Calculations on the reaction N(g) → N(surface) on initially clean Rh(111) after adsorption of 4.0 N atoms per nm² (0.75 nm² supercell) with r2SCAN+rVV10 (remark: this method missed its lab check; its electronic state is in doubt; r2SCAN+rVV10's magnetism here may be an artefact) yield a mean energy of reaction for building up this coverage from zero of -5.29 eV. With rev-vdW-DF2//r2SCAN+rVV10, we obtain for the reaction 1/2 I2(g) → I(surface) on initially clean Au(100) after adsorption of 3.0 I atoms per nm² (1.34 nm² supercell) (remark: r2SCAN+rVV10 missed its lab check) a mean energy of reaction for building up this coverage from zero of -1.29 eV and a mean differential reaction energy over the coverage step from 0.7 per nm² to this coverage of -1.29 eV. With HSE06//r2SCAN+rVV10, we obtain for the reaction OH(surface) + 1/2 Cl2(g) → Cl(surface) + 1/2 O2(g) + 1/2 H2(g) on rearranged model of amorphous Al2O3 with OH termination in which chlorine replaces 3.6 OH groups per square nanometer (1.11 nm² supercell) (remark: not checked against measurements; a rebuilt layer, which a real surface needn't reach; one patch of a glass that a learned potential made) a mean energy of reaction for building up this coverage from zero of 1.42 eV. With rev-vdW-DF2//r2SCAN+rVV10, we obtain for the reaction OH(surface) + 1/2 F2(g) → F(surface) + 1/2 O2(g) + 1/2 H2(g) on (10-10) surface of GaN, capped with one OH per top-layer Ga and one H per top-layer N, in which 2.0 OH per nm² have been replaced by F (0.99 nm² supercell) (remark: not checked against measurements) a mean energy of reaction for building up this coverage from zero of -0.52 eV. With r2SCAN+rVV10, we obtain for the reaction HBr(g) → HBr(surface, split or whole) on initially bare β-Si3N4(10-10), after adsorbing 1.5 HBr per nm² (1.32 nm² cell) (remark: not checked against measurements; a rebuilt layer, which a real surface needn't reach) a mean energy of reaction for building up this coverage from zero of -4.32 eV and a mean differential reaction energy over the coverage step from 0.8 per nm² to this coverage of -4.44 eV. With RPBE//r2SCAN+rVV10, we obtain for the reaction H(surface) + HBr(g) → Br(surface) + H2(g) on Ge(100)-(2×1), with one H on each dimer atom, after replacing 0.8 H per nm² by Br (1.28 nm² cell) (remark: r2SCAN+rVV10 missed its lab check on metals) a mean energy of reaction for building up this coverage from zero of -0.73 eV. Calculations on the reaction N(surface) + 2 H2O(g) → 2 O(surface) + NH3(g) + 1/2 H2(g) on initially bare ZrN(100) after substitution of 2.4 N per nm², each by 2 O (0.84 nm² supercell) with RPBE//r2SCAN+rVV10 (remark: not checked against measurements; a rebuilt layer, which a real surface needn't reach) yield a mean energy of reaction for building up this coverage from zero of -1.59 eV and a mean differential reaction energy over the coverage step from 1.2 per nm² to this coverage of -1.92 eV. Calculations on the reaction O(surface) + 2 HCl(g) → 2 Cl(surface) + H2O(g) on initially bare hexagonal La2O3(0001), after replacing 3.3 O per nm² by 2 Cl each (1.20 nm² cell) with RPBE//r2SCAN+rVV10 (remark: not checked against measurements; a rebuilt layer, which a real surface needn't reach) yield a mean energy of reaction for building up this coverage from zero of -2.51 eV and a mean differential reaction energy over the coverage step from 1.7 per nm² to this coverage of -3.21 eV. Calculations on the reaction O(surface) + 1/2 S2(g) → S(surface) + 1/2 O2(g) on initially bare tetragonal SrTiO3(001), SrO-ended, after replacing 2.5 O per nm² by S (1.21 nm² cell) with r2SCAN+rVV10 (remark: not checked against measurements) yield a mean energy of reaction for building up this coverage from zero of 0.55 eV. With RPBE//r2SCAN+rVV10, we obtain for the reaction HBr(g) → Br(surface) + 1/2 H2(g) on initially bare Mo(211), after adsorbing 8.3 Br per nm² (0.97 nm² cell) (remark: r2SCAN+rVV10 missed its lab check; r2SCAN+rVV10's magnetism here may be an artefact) a mean energy of reaction for building up this coverage from zero of -1.64 eV. Calculations on the reaction HF(g) → HF(surface, split or whole) on hydroxylated monoclinic ZrO2(001), with 7.5 bridging OH per nm², after adsorbing 0.9 HF per nm² (1.07 nm² cell) with RPBE//r2SCAN+rVV10 (remark: not checked against measurements) yield a mean energy of reaction for building up this coverage from zero of -0.85 eV. Calculations on the reaction Br(g) → Br(surface) on initially clean Nb(110) after adsorption of 1.1 Br atoms per nm² (0.92 nm² supercell) with RPBE//r2SCAN+rVV10 (remark: r2SCAN+rVV10 missed its lab check) yield a mean energy of reaction for building up this coverage from zero of -3.84 eV.